Calculated properties

We ran hybrid DFT (HSE06) on tetragonal Y4Cd2MgZnAs4O4 (I-42m) and found that its volumetric mass density is 5.831 g/cm3, its average nearest-neighbor distance ⟨d_NN⟩ is 2.460 angstrom, its unit cell dimension a is 5.708 angstrom, its cell parameter along the c axis is 18.07 angstrom, its mean separation ⟨d⟩ between zinc and its 8 closest neighbors is 2.752 angstrom and its mean separation ⟨d⟩ between magnesium and its 8 closest neighbors is 2.773 angstrom. When a neutral Ba vacancy (4-fold site) in Ba4MgIn (P4/mmm) (24-atom cell, from the pure elements) is calculated with hybrid DFT (HSE06) (remark: doubtful: it includes the strain energy of another functional's geometry), the defect formation energy is 1.5 eV. We ran PBEsol+SOC on substitutional neodymium on the cerium site (Nd_{Ce}) (21-fold site) in tetragonal CeNiB4 (I4/mmm) (site fraction 1/4) and found that its N(E) within ~0.4 eV of E_F is 0.975 states/eV per atom, its total spin moment m_s of the cell is 3.37 μ_B, its highest spin moment of any atom is 2.817 μ_B and its maximum absolute m_orb over all atomic sites is 2.039 μ_B. When substitutional bromine on the tellurium site (Br_{Te}) in cubic Cu3NiTe4 (P-43m) (site fraction 1/16) is calculated with hybrid DFT (HSE06) (remark: doubtful: the cells may differ in a second way, such as a distortion that only some of them made, so their differences needn't come from the stated change), the substitutional energy is -1.2 eV. When orthorhombic RuB(100) surface (Immm) (8.7 Å thick film) is calculated with MACE-MPA-0 (machine-learned potential), the surface formation energy is 2.5 J m-2. When monoclinic In3Ga2P5(100) surface (C2) (13.5 Å thick film) is calculated with DFT (LDA), the valence band maximum below the vacuum level is 4.7 eV. When a (10-10)-oriented film of TaCrAlC (thickness ≈ 8 Å, indices referred to the ordered cell, Si substituted for the outermost Al) is calculated with PBEsol+DMFT, the long-time d-shell moment in the paramagnet (maximum over sites) is 2.419 μ_B and the largest instantaneous d-shell magnetic moment is 2.978 μ_B. When orthorhombic RbNa2Bi(100) surface (Pmmn) (10.9 Å thick film) is calculated with DFT (r2SCAN), the surface formation energy is 0.3 J m-2.